Q: What does HSE give for YRu2GeSi (I4mm) (+2% biaxial strain in the (001) plane) (remark: doubtful: the average over energy may be far from the value at the Fermi level itself, and can even change the other way)?
A: The mean density of states in a window of roughly ±0.2 eV centred on E_F is 0.352 states/eV per atom.

Task: estimate the GGA-PBEsol result for Ta3Nb3Pt2 (Pmm2).
Answer: mean density of states in a window of roughly ±0.2 eV centred on E_F 1.183 states/eV per atom, Voigt–Reuss–Hill shear modulus 97.06 GPa, VRH Young's modulus 255.7 GPa, ν (Hill average) 0.317, polycrystalline P-wave velocity 4.937 km s⁻¹ and polycrystalline transverse sound velocity 2.554 km s⁻¹

Q: What does HSE give for FeSi (Pm-3m) (+1% biaxial strain in the (111) plane)?
A: The mean density of states in a window of roughly ±0.2 eV centred on E_F is 0.048 states/eV per atom, the E(ε) − E(0) is 2.241 meV per atom and the mean in-plane normal stress in the tension-positive convention is 3.561 GPa.

Task: estimate the GGA-PBEsol result for Ti3Pd5 (P4/mmm) ((110) in-plane biaxial strain of -0.8%).
Answer: mean density of states in a window of roughly ±0.2 eV centred on E_F 0.645 states/eV per atom, E(ε) − E(0) 2.101 meV per atom and mean in-plane normal stress in the tension-positive convention -2.934 GPa

Q: What does GGA-PBEsol give for MgPb3SnSe5 (R3m) (lattice parameters set to MgPb3SnS5 values)?
A: The mean density of states in a window of roughly ±0.2 eV centred on E_F is 0.037 states/eV per atom.

Q: What does GGA-PBEsol give for BaIrNiCu (R3m) ((0001) in-plane biaxial strain of +1.6%)?
A: The mean density of states in a window of roughly ±0.2 eV centred on E_F is 0.792 states/eV per atom, the mean Fermi velocity ⟨v_F⟩ is 2.149 10⁵ m/s, the E(ε) − E(0) is 9.626 meV per atom and the mean in-plane normal stress in the tension-positive convention is 4.603 GPa.

Task: estimate the WC result for Y2AgAuTe (P-6m2).
Answer: mean density of states in a window of roughly ±0.2 eV centred on E_F 0.997 states/eV per atom

Task: estimate the HSE result for BaPt2Ga2 (I4/mmm).
Answer: mean density of states in a window of roughly ±0.2 eV centred on E_F 0.445 states/eV per atom

Q: What does HSE give for Mg4PtPdGe2 (P-6m2)?
A: The mean density of states in a window of roughly ±0.2 eV centred on E_F is 0.181 states/eV per atom.

Q: What does SOGGA give for Al2In2PAs3 (C2/m) ((001) in-plane biaxial strain of +3.6%)?
A: The mean density of states in a window of roughly ±0.2 eV centred on E_F is 0.397 states/eV per atom, the E(ε) − E(0) is 21.33 meV per atom and the mean in-plane normal stress in the tension-positive convention is 4.730 GPa.

Q: What does rev-vdW-DF2 give for KNa2Hg3SbP (R3m)?
A: The mean density of states in a window of roughly ±0.2 eV centred on E_F is 0.410 states/eV per atom.

Q: What does r²SCAN give for Ti2AlN (P63/mmc) (+2% uniaxial strain along [1-100])?
A: The mean density of states in a window of roughly ±0.2 eV centred on E_F is 0.457 states/eV per atom, the E(ε) − E(0) is 4.696 meV per atom and the σ_uniaxial (tensile > 0) is 5.769 GPa.